1. α-NaAsF$_{6}$: r2SCAN bulk modulus B$_{0}$ 12 GPa
2. NbCrMn$_{4}$ (space group F$\bar{4}$3m): r2SCAN plasma frequency ω$_{p}$ 1.98 eV, root-mean-square Fermi velocity 1.92 ×10⁵ m/s, interconnect figure of merit ρλ 26.0 ×10⁻¹⁶ Ω m²
3. Sm2Mo2C3 (space group C2/m): r2SCAN bare intraband plasma frequency ħω_p 2.56 eV, smallest principal Drude plasma energy ħω_p 2.26 eV, lowest plasmon frequency 13.38 eV, absorptance averaged over the solar spectrum in the opaque limit 53 %, visible light transmittance of a 10 nm film 32 %, spectral width of the hyperbolic regime 0.00 eV
4. Ca$_{3}$GaAl (space group Cmcm): r2SCAN enthalpy of formation -0.28 eV per atom
5. MnGe (space group P6$_{3}$/mmc): r2SCAN plasma frequency ω$_{p}$ 5.70 eV, root-mean-square Fermi velocity 8.75 ×10⁵ m/s, interconnect figure of merit ρλ 13.8 ×10⁻¹⁶ Ω m², smallest intraband plasma frequency 5.22 eV, maximum Drude plasma frequency 5.93 eV, ρλ product along the best axis 12.9 ×10⁻¹⁶ Ω m²
6. ScZr (space group Pnma): r2SCAN Re ε$_{r}$ at 633 nm wavelength 0.21, ε$_{2}$ at 633 nm 23
7. La2BiNiO6 (space group P21/c): r2SCAN+U abs(C$_{Q}$) for Bi 58.4 MHz, Bi NQR frequency ν$_{NQR}$ (highest line) 9.03 MHz, V$_{zz}$(Ni) -0.74 ×10²¹ V/m², nickel electric field gradient (EFG) asymmetry parameter 0.65, abs(C$_{Q}$) for Ni 2.88 MHz, Ni NQR frequency ν$_{NQR}$ (highest line) 1.54 MHz
8. KSrMnBr$_{5}$ (space group C2/c): r2SCAN+U+rVV10 effective density of states in the valence band at 300 K 6.4e+19 cm⁻³, E(VB) − E(VB−1) in the spin channel of the valence-band maximum 0.02 eV, energy separation between the spin-up and spin-down valence-band maxima 0.30 eV
9. ordered LaBr$_{2.5}$Cl$_{0.5}$ (space group Pm): r2SCAN+rVV10 shifted to the HSE06 gap direct absorption onset at α = 1 μm⁻¹ 4.83 eV, calculated optical absorption onset relative to E$_{g}$ 0.11 eV, direct absorption onset at α = 10 μm⁻¹ 4.94 eV, coefficient of direct absorption for 589 nm light 0.00 per μm, ideal solar conversion efficiency of a 0.5 micron thick PV cell without phonon-assisted absorption 0.0 %
10. Ca$_{3}$V$_{2}$Si$_{3}$O$_{12}$ (space group P$\bar{1}$): r2SCAN+U shear modulus μ 78.8 GPa, Young's modulus (Y) 202 GPa, transverse contraction ratio 0.28, density ρ 3.76 g/cc, bulk modulus (K) 156 GPa, A^U 0.06; vs expt.: Ca3V2Si3O12 (goldmanite, Ia-3d): density 3.765 g/cm³ (X-ray)
11. TlBa$_{2}$NpO$_{6}$ (space group C2/m): r2SCAN energy separation between the two lowest conduction bands 0.73 eV, m$_{h}$* 2.4 m0, valence band DOS mass 4.1 m0, effective density of states in the valence band at 300 K 2.1e+20 cm⁻³, ΔE(VB1–VB2) 0.77 eV
12. CuSnOS (space group P4/nmm): r2SCAN+rVV10 average interband ε₂ between 800 and 2500 nm 4.6